[r2SCAN meta-GGA] InGaZnO4 in the amorphous state, O atom (bonded to 1 In, 2 Ga and 1 Zn; to 1 In and 2 Ga without the defect; 3.59 Å from the defect) at interstitial H (charge -1; as a hydroxyl; nearest metals Zn at 2.5 Å, Ga at 2.6 Å, Ga at 2.6 Å, Zn at 2.7 Å and In at 3.0 Å) (remark: such values missed their lab check; a learned potential made the glass; it may ionize in a larger cell; metals trap two of the electrons, and in HSE06 such forms are almost never as stable as charge +1; includes a lasting rearrangement of the glass): ¹⁷O C_Q = -4.10 MHz, η_Q = 0.07